Task: estimate the DFT-r2SCAN result for missing O atom with N added, near the boundary of amorphous HfO2 on amorphous In2O3 (6.5 Å from interface 1 on the amorphous In2O3 side) (remark: one site in one model; one charge is only metastable; the glass itself may hold the carrier; the defect moves or rebonds away from this site; includes a wider rearrangement of the stack; an unsure charge correction; its depth differs with its charge; the same calculation in HSE06 missed its lab check).
Answer: transition level above valence band of amorphous In2O3 (+5/+4) 1.57 eV